Formula & Symmetry & System & Theory & Remark & Result \\
\hline
clean AlN(10-10) surface & - & ordered monolayer of the thiol C11H22S (R-SH → RS* + H*, R = undec-10-enyl, H* on a surface anion), 2.59 × 10¹⁴ molecules/cm², 2 per cell & rev-vdW-DF2 & this kind of calculation missed its lab check & monolayer thickness (from the uncoated surface's top atom to the molecules', not counting H) 8.4 Å \\
HfSSe/HfS$_2$ van der Waals bilayer in AbC CbA stacking, upper HfSSe layer with S facing HfS$_2$, Se facing vacuum and Hf in between & - & sites labeled bottom to top, uppercase for anions and lowercase for cations, strained to the same lattice parameter & optB86b-vdW & not checked against measurements & electrostatic potential step (vacuum above minus below) 1.2 mV \\
monoclinic HfO2 & P21/c & C on O's site next to Lu on Hf's site, in its lowest form at each charge & HSE06 & the supercell may bias an open shell's anisotropy; not checked against measurements & change in formation energy at a hydrostatic volume change of -1.5% (charge +2, Fermi level at the valence band top) 39 meV; change in formation energy at a hydrostatic volume change of +1.5% (charge +2, Fermi level at the valence band top) -76 meV; change in formation energy at -2% biaxial strain in the (001) plane (charge +2, Fermi level at the valence band top) 164 meV; change in formation energy at +2% biaxial strain in the (001) plane (charge +2, Fermi level at the valence band top) -337 meV; change in formation energy at -1% strain under uniaxial stress along [100] (charge +2, Fermi level at the valence band top) 8 meV; change in formation energy at +1% strain under uniaxial stress along [100] (charge +2, Fermi level at the valence band top) -19 meV \\
the gas-phase dissociative ionization e⁻ + Zr(OMe)3(OSiMe3) → Zr(OMe)2(OSiMe3)⁺ (rearranged) + OCH3 + 2 e⁻ & - & - & B2GP-PLYP-D3(BJ)//ωB97X-D3(BJ) & not checked against measurements & thermochemical threshold energy at 0 K 10.54 eV \\
GaAs & No. 216 & Cu_Ga at the Ga core of the vacancy-type Frank partial dislocation, 1/3⟨111⟩ partial dislocation, line along ⟨110⟩, fault in the (111) plane, core configuration of lowest energy found, periodic images of the defect 16.0 Å apart along the line & r²SCAN & - & distance from Cu to its nearest atom (in the bulk, charge -2) 2.35 Å; Löwdin charge of Cu (in the bulk, charge -2) 0.74 e \\
NbCl$_4$(C$_2$H$_4$) + Cl⁺ + 2e⁻ channel in the electron ionization of gas-phase NbCl$_5$(C$_2$H$_4$) & - & - & r2SCAN-D4//ωB97X-D3(BJ) & not checked against measurements & thermochemical threshold energy at 0 K 16.05 eV \\
the reaction Rh(EtCp)(chd)* → Rh(cyclo[CH2CHCHCHCHCH])(EtCp)* + H* on Rh(111) precovered with 10.2 H per nm² & - & 1.57 nm² cell, chd: 1,3-cyclohexadiene & optB88-vdW//rev-vdW-DF2 & the same calculation in rev-vdW-DF2 missed its lab check on clean surfaces' barriers; any barrier to entering the layer is left out & energy of the transition state relative to the gas-phase reactant -0.62 eV \\
hydroxylated anatase TiO$_2$(001) at a terminal OH coverage of 4.7 nm⁻² & - & surface Ti atom (bonded to 5 O, and to O of the adsorbate; 1.6 Å below the adsorbate-free surface's top heavy atom; Ti-O 1.85 to 2.04 Å, Ti-adsorbate O 2.01 Å) beside the adsorbed product of the step OH* + MeSO3H → O3SMe* + H2O, at a coverage of 0.78/nm² & HSE06 ΔSCF on r2SCAN+rVV10 geometries & its lab check passed, but had no case like this; the real surface's full reconstruction is left out; its calibration, in a metal, may not carry over; the product may have lower forms; less sure for a transition metal in a compound & core-level Ti 2p3/2 binding energy (from the vacuum level of the adsorbate-free surface, calibrated to one measured line) 463.99 eV \\
hydrogenated amorphous silicon carbide (SiC:H) with 42% H (modelled as Si40C44H60) & - & reaction Si-CH3 + CH3OH → Si-OCH3 + CH4 of one molecule with one Si-CH3 bond, at one 1.87 Å bond picked for a low transition state, with the attacked Si bonded to 1 H and 3 C, and the leaving C to 3 H and 1 Si at angles of 107°, 112° and 114° to the bond & PBE0-D3(BJ) on r2SCAN+rVV10 geometries & the same calculation in r2SCAN+rVV10 missed its lab check on reaction energies; the glass is a bond-switching model & reaction energy (from the free gas and the empty glass, with the by-product removed to the gas, negative if favourable) -1.10 eV \\
the reaction Ni(tmeda)Cl2* + Al(C2H5)2* → Ni(tmeda)Cl* + Al(C2H5)2Cl* on Al-terminated Ni2Al3(10-11) & - & tmeda: tetramethylethylenediamine & rev-vdW-DF2 & - & Ni-Cl distance in the transition state (breaking bond) 3.27 Å; Cl-Al distance in the transition state (forming bond) 3.54 Å; magnitude of the transition state's imaginary frequency (rigid slab) 23 cm-1; net Bader charge on the adsorbate in the transition state -3.02 e; zero-point correction to the forward barrier 0.01 eV \\
protonolysis reaction SiHI$_2$CH$_3$(g) + HI(g) → SiHI$_3$(g) + CH$_4$(g) & - & - & CCSD(T)//ωB97X-D3(BJ) & - & reaction enthalpy at 298 K -64.5 kJ/mol \\
a bilayer of α-In2Se3-type Al2Te3 (fourfold side down) on α-In2Se3-type Al2Te3 (fourfold side up) in AcBbA CbBaC stacking & - & sites lettered from the bottom, anions in capitals & rev-vdW-DF2 with spin-orbit coupling & not checked against measurements & valence band maximum relative to the vacuum above (at Γ) -5.639 eV; share of the valence band maximum on layer 1 from the bottom 50 %; share of the valence band maximum on layer 2 from the bottom 50 %; conduction band minimum relative to the vacuum above (at 0.96 of the way from Γ to M) -4.926 eV; share of the conduction band minimum on layer 1 from the bottom 50 %; share of the conduction band minimum on layer 2 from the bottom 50 % \\
Ga vacancy near the Al$_2$O$_3$/As-terminated In$_{0.5}$Ga$_{0.5}$As(001) interface & - & 2.4 Å into the In0.5Ga0.5As from interface 1, the upper As-terminated (001) face of In0.5Ga0.5As against Al2O3, at a site bonded to 4 As, Fermi level at the VBM of In0.5Ga0.5As, against α-Ga & r²SCAN & one site in one model; includes a wider rearrangement of the stack; the carrier is trapped on other atoms nearby; not converged with the cell's size; not checked against measurements & formation energy (charge -2) 2.39 eV \\
As$_2$Se$_3$ & No. 12 & Sr substitutional on As (SrAs), Wyckoff position 4i, 3-fold coordinated by Se, average bond length 2.47 Å & r2SCAN+rVV10 & - & distance from the Sr atom to its nearest neighbour, Se (charge -1) 3.02 Å; displacement of the Sr atom from the lattice site (charge -1) 0.74 Å \\
MgO & Fm-3m & vanadium (V, which isn't a vacancy) on Mg's site, in its lowest form at each charge & HSE06 & the supercell may bias an open shell's anisotropy; not checked against measurements & change in formation energy at a hydrostatic volume change of -1.5% (charge 0) 29 meV; change in formation energy at a hydrostatic volume change of +1.5% (charge 0) -27 meV; change in formation energy at -2% biaxial strain in the (001) plane in the most favourable orientation (charge 0) 66 meV; change in formation energy at +2% biaxial strain in the (001) plane in the most favourable orientation (charge 0) -36 meV; change in formation energy at -1% strain under uniaxial stress along [110] in the most favourable orientation (charge 0) 12 meV; change in formation energy at +1% strain under uniaxial stress along [110] in the most favourable orientation (charge 0) -12 meV \\
reaction Sc(N(CH3)2)3* → Sc(N(CH3)2)2* + N(CH3)2* on Al/Sc-terminated Al3Sc(111) precovered with 15.3 Al per nm² & - & lateral cell area: 2.03 nm² & r2SCAN+rVV10//rev-vdW-DF2 & the same calculation in rev-vdW-DF2 missed its lab check on clean surfaces' barriers; the surface itself rearranges; an adsorbed state may be short-lived; only an estimate, as no saddle converged & activation barrier from the adsorbed reactant 1.30 eV \\